Simulation summary

compound & symmetry & theory & net spin moment [μB per atom] \\
\hline
Li2Fe3TeO8 & P63mc & DFT (PBE) & 0.9 \\